{"compound": "Mg3CdTe4", "space_group": "P-43m", "system": "Ta on Cd's site, an ordered alloy", "method": "r2SCAN+rVV10", "Bader charge of the Ta atom (defect charge +3) [e]": 1.57, "Bader charge of the Ta atom (defect charge +2) [e]": 1.44, "Bader charge of the Ta atom (defect charge +1) [e]": 1.26, "Bader charge of the Ta atom (defect charge 0) [e]": 1.01}
{"compound": "monoclinic HfO2", "space_group": "P21/c", "system": "Ca on Hf's site next to Zr on Hf's site, charge -1, spin 1/2, about C1 symmetry, nucleus: Hf with 7 O at 2.03 to 2.27 Å, 3.99 Å from the atom with the most spin", "method": "PBEsol on HSE06 geometries", "remark": "this charge is never the stable one", "net spin on the atom (in its Voronoi cell) [electrons]": 0.007}
{"compound": "Si–Ge bond cleavage in Si(OH)₃-Ge(GeH₃)₃ (a cluster model of SiGe) by HF in aqueous solution", "system": "1 M etchant, 3 more waters treated explicitly, associative channel", "method": "r2SCAN-D4/SMD//B3LYP-D4", "remark": "this method missed its lab check; ωB97M-V's barriers for Ge and SiGe are far above those from measured etch rates", "Gibbs energy barrier at 25 °C (largest rise from the reactants or any minimum reached first) [kJ/mol]": 42.8, "log10 of the Eyring rate per bond in s⁻¹ (25 °C, 1 mol/L of etchant)": 5.3}
{"compound": "hafnon (HfSiO₄)", "system": "P-B pair (P_{Si}–B_{Si}), charge -1, spin 1/2, about C1 symmetry, nucleus: O with 1 P at 1.60 Å and 2 Hf at 2.21 to 2.28 Å, 1.6 Å from the atom with the most spin", "method": "PBEsol on HSE06 geometries", "remark": "this charge is never the stable one", "isotropic ¹⁷O hyperfine coupling a [MHz]": -16.4, "axial ¹⁷O hyperfine coupling b (A∥ = a + 2b) [MHz]": -3.82, "quadrupole coupling eQVzz/h of ¹⁷O [MHz]": -5.32, "net spin on the atom (in its Voronoi cell) [electrons]": 0.025}
{"compound": "WF6 adsorbed on fluorinated wurtzite ZnO(0001), with 5.6 bridging F per nm²", "system": "coverage 0.92 per nm², intact", "method": "r2SCAN+rVV10", "remark": "the slab has an unscreened polarization field; at best metastable, as a reacted form is lower in r2SCAN+rVV10; a bond of the surface opens", "net Bader charge on the adsorbate [e]": -0.18, "vacuum level shift on adsorption [eV]": 0.39}
{"compound": "bare Cu(111)", "system": "In atom (bonded to 3 Cu of the surface) of reacted InI3 (split into In (on Cu) and 3 × I (on Cu)), coverage 1.14 per nm²", "method": "r2SCAN+rVV10", "remark": "other products may be lower", "shortest bond length In-Cu (to the surface) [Å]": 2.69, "longest bond length In-Cu (to the surface) [Å]": 2.93, "height above the adsorbate-free surface's top heavy atom [Å]": 2.4}
{"compound": "monoclinic ZrO2", "space_group": "P21/c", "system": "Ga on Zr's site next to N on O's site, charge +3, spin 1/2, on the O site with 3 Zr at a mean 2.09 Å, about C1 symmetry, nucleus: Zr with 7 O at 2.03 to 2.43 Å, 3.44 Å from the atom with the most spin", "method": "PBEsol on HSE06 geometries", "quadrupole coupling eQVzz/h of ⁹¹Zr [MHz]": -43.3, "net spin on the atom (in its Voronoi cell) [electrons]": 0.006}
{"compound": "Zn-doped GaP (F-43m, 3.9×10²⁰ cm⁻³, 1.56% of Ga sites substituted)", "system": "periodically doped with neutral impurities, r2SCAN cell parameters from before doping, excluding SOC", "method": "TASK on r2SCAN geometries", "remark": "not checked against measurements", "band velocity relative to the undoped band's (corrected for the array's band folding, at the Fermi surface)": 0.97, "spectral weight kept by the unfolded band (at the Fermi surface) [%]": 94, "share of the band on Zn (at the Fermi surface) [%]": 2.0, "share of the band on the replaced atom before doping (at the Fermi surface) [%]": 0.4}
{"compound": "aqueous H₂O₂ oxidation of the Si–H bond of SiH(NH₂)₂–H as a molecular model of hydrogen-rich nitride or polysilazane", "system": "with 3 extra water molecules treated explicitly, 1 mol L⁻¹ etchant, oxidation via a multistep mechanism", "method": "ωB97M-V/SMD//B3LYP-D4", "remark": "this method missed its lab check", "gas-phase electronic part of the Gibbs energy barrier at 25 °C [kJ/mol]": -4.0, "continuum solvation part of the Gibbs energy barrier at 25 °C [kJ/mol]": 14.5, "zero-point part of the Gibbs energy barrier at 25 °C [kJ/mol]": 3.3, "thermal enthalpy part of the Gibbs energy barrier at 25 °C [kJ/mol]": -5.4, "entropic (-TΔS) part of the Gibbs energy barrier at 25 °C [kJ/mol]": 58.3}
{"compound": "Ir(CH₂CHCH₂)(CO)₃ adsorbed on CO-precovered Ir(111) with 5.6 CO per nm²", "system": "surface cell area 1.61 nm²", "method": "optB88-vdW//rev-vdW-DF2", "remark": "the same calculation in rev-vdW-DF2 missed its lab check on clean surfaces; a bond is so stretched that an adsorbate may be little more than its pieces; a ligand is bound by another atom than usual; an adsorbed state may be short-lived", "adsorption energy (negative if bound) [eV]": -3.17}
{"compound": "Sn replacing In near the interface of an amorphous HfO₂ layer on amorphous In₃GaZn₂O₈", "system": "2.4 Å into the amorphous In3GaZn2O8 from interface 2, at a site bonded to 6 O, Fermi level at the VBM of amorphous In3GaZn2O8, against grey Sn and tetragonal In", "method": "hybrid DFT (HSE06)", "remark": "one site in one model; a hybrid's energy for a metal is a doubtful reference; not checked against measurements", "formation energy (charge +1) [eV]": -2.52}
{"compound": "isolated Y adatom on the bare AlN(101̄0) surface", "method": "transition-state theory on PBEsol with r2SCAN+rVV10's prefactor", "remark": "the same calculation in r2SCAN+rVV10 missed its lab check on barriers", "rate per path of hopping in the second easiest direction (25 °C) [s⁻¹]": 8.3e-35, "rate per path of hopping in the second easiest direction (100 °C) [s⁻¹]": 2.5e-25, "rate per path of hopping in the second easiest direction (250 °C) [s⁻¹]": 1.6e-14, "rate per path of hopping in the second easiest direction (400 °C) [s⁻¹]": 1.5e-08}
{"compound": "NiSi₂", "space_group": "Fm3̄m", "system": "Mo diffusion by exchange with a vacancy, Ni-site species + V_Ni pair, chemical-potential range cut off by elemental precipitation or spontaneous vacancies, stability against other compounds not imposed", "method": "optB86b-vdW on r2SCAN geometries", "remark": "the same calculation in r2SCAN missed its lab check; an upper bound; diffusion in real samples may be far faster", "activation energy of diffusion with equilibrium vacancies (Ni-rich) [eV]": 4.77, "activation energy of diffusion with equilibrium vacancies (Si-rich) [eV]": 3.79}
{"compound": "amorphous SiO₂ with 4.1×10¹⁴ OH/cm²", "system": "reaction O-H* + O-Co(iPr-amd)* → (O)2Co* + HiPr-amd (later ligand exchange; following O-H* + Co(iPr-amd)2 → O-Co(iPr-amd)* + HiPr-amd; the grafted Co is bonded to one O of the surface; iPr-amd = N,N'-diisopropylacetamidinato), 1.45 nm² surface cell", "method": "r2SCAN+rVV10", "remark": "may be largely strain; one patch of a glass that a learned potential made; the reference surface isn't in its lowest form", "length of the new Co-O bond in the product [Å]": 1.78}
{"compound": "β-Si3N4", "space_group": "P63/m", "system": "Hg on Si's site, charge -3, spin 1/2, about Cs symmetry, nucleus: N with 2 Si at 1.64 Å and 1 Hg at 2.42 Å, 2.42 Å from the atom with the most spin, mean of 2 alike", "method": "hybrid DFT (HSE06)", "remark": "this charge is never the stable one", "isotropic ¹⁴N hyperfine coupling a [MHz]": 4.60, "axial ¹⁴N hyperfine coupling b (A∥ = a + 2b) [MHz]": 1.89, "quadrupole coupling eQVzz/h of ¹⁴N [MHz]": -1.66, "field-gradient asymmetry η": 0.45, "net spin on the atom (in its Voronoi cell) [electrons]": 0.035, "net s spin on the atom (in its PAW sphere) [electrons]": 0.002}
{"compound": "C", "space_group": "Fd-3m", "system": "interstitial Zn, neutral", "method": "HSE06 (partly with r2SCAN force constants) + T-matrix", "remark": "not checked against measurements; from a small supercell, whose images affect the defect strongly", "lowest resonant phonon-scattering frequency (sharp or broad, from the scattering phase shifts) [THz]": 7.0}
{"compound": "amorphous ZrF₄", "system": "reaction Zr(PMe3)2* + 4 F* → Zr vacancy + ZrF4(PMe3)2(g) at a top Zr atom (originally bonded to 6 F), 1.39 nm² surface cell", "method": "RPBE//r2SCAN+rVV10", "remark": "not checked against measurements; a state may be metastable; one site of one small amorphous model", "desorption energy of the etch product [eV]": 0.40}
{"compound": "amorphous oxide of Ga and Zn in the atomic ratio 1:2", "system": "Zn atom (bonded to 4 O; 3.97 Å from the defect) at an O vacancy with one H 3.9 Å away (charge -1; as H on metal; the missing O was bonded to 4 Zn; the metals nearest to the vacant site are Zn at 1.6 Å, Zn at 1.8 Å, Zn at 1.9 Å, Zn at 2.1 Å and Zn at 2.9 Å)", "method": "DFT (r2SCAN)", "remark": "not checked against measurements; a learned potential made the glass; it may ionize in a larger cell; metals trap two of the electrons, and in HSE06 such forms are almost never as stable as charge +1; without the cell's charged background, about 0.2 eV higher per unit of positive charge; with the core hole its sign may differ", "initial-state Zn 1s binding-energy shift (relative to its element's mean in the defect-free film) [eV]": -0.38, "initial-state Zn 1s binding-energy shift (relative to the same atom without the defect) [eV]": 0.11}
{"compound": "model 4 of the polar SiO₂/4H-SiC interfaces", "system": "C atom (bonded to 1 H at 1.08 Å and 3 C at 1.64 to 1.65 Å; 0.9 Å from the defect's centre; 0.9 Å into the 4H-SiC from the interface at the Si face (0001) of 4H-SiC) at a regular C-C bond with added F (charge -1; 0.2 Å into the 4H-SiC from the interface at the Si face (0001) of 4H-SiC) in a stack", "method": "r2SCAN ΔSCF on HSE06 geometries", "remark": "atoms' shifts narrowly missed their lab check; one small model of the interface; the passivant doesn't stay bonded at the defect", "core-level C 1s binding-energy shift (relative to the same atom without the defect) [eV]": -0.61}
{"compound": "oxygen vacancy near the interface between amorphous Al₂O₃ and ZnO(112̄0)", "system": "z = 3.1 Å into a-Al₂O₃ (z = 0 at interface 1), bonding neighbors: 4 Al", "method": "DFT (r2SCAN)", "remark": "one site in one model; shallow levels aren't counted; a lower structure may be missing", "stable charge across the gap of ZnO [e]": 2}
{"compound": "normal Si-O bond close to the Si(001)/Al₂O₃ interface", "system": "0.0 Å into the Si from interface 1, the upper (001) face of Si against Al2O3, total charge 0, reaction: Si-O + HF → Si-F + H-O", "method": "DFT (r2SCAN)", "remark": "one path at one site in one model; not checked against measurements", "forward barrier [eV]": 2.32, "reverse barrier [eV]": 0.97, "reaction energy (final less initial state) [eV]": 1.35}
{"compound": "4H-SiC(0001̄) with one H on each top C atom, after adsorbing 12.2 O per nm²", "system": "removal of one surface atom as Si(g), 0.98 nm² surface cell", "method": "HSE06//r2SCAN+rVV10", "remark": "not checked against measurements; a rebuilt layer, which a real surface needn't reach; an upper bound; on the hexagonally stacked one of this polytype's two terraces", "removal energy (at the easiest site found, with any ligands taken from the surface) [eV]": 12.86}
{"compound": "Al replacing Hf near the interface of an amorphous HfO₂ layer on amorphous Al₂O₃", "system": "z = 1.1 Å into a-HfO₂ (z = 0 at interface 2), bonding neighbors: 6 O", "method": "hybrid DFT (HSE06)", "remark": "one site in one model; includes a wider rearrangement of the stack; involves a charge at which the stack's own anions bond to each other; not converged with the cell's size; this method missed its lab check; includes rebonding", "mass-weighted displacement ΔQ between the charge states (+1/-1) [amu^½ Å]": 19.6}
{"compound": "otherwise H-terminated Si(110)", "system": "band of the Ge-H stretch of GeH bonded to Ge and two Si (one mode per cell) at the reacting site after the step SiH3CH3(g) → SiH2CH3* + H* (at two bonded surface atoms (bare Ge and bare Ge)), cell area 1.3 nm²", "method": "r2SCAN+rVV10", "remark": "not checked against measurements; the product may have lower forms", "infrared intensity (per cell, field normal to the surface) [km/mol]": 14}